Calculated properties

Y2AsP in P4/mmm | rev-vdW-DF2 (remark: doubtful: it includes the strain energy of another functional's geometry) | energy of mixing from YAs and YP in the Fm-3m structure 10.60 meV/atom